| Crystal | Space group | Method | Remark | Result |
|---|---|---|---|---|
| ZrTiVO6 | C2 | r²SCAN+U | - | mass density 4.81 g/cm3; decomposition energy ΔEd (compound minus competing phases) 49 meV per atom |
| FeLiSe2 | Cm | HSE06 | - | computed minimum direct band gap 1.77 eV |
| MgB12H9(10-1) surface | Cm | r2SCAN | may be polar | specific surface energy 0.60 J/m² |
| CuBiO2F | P4mm | r2SCAN | - | total magnetic moment per atom 0.00 μB per atom |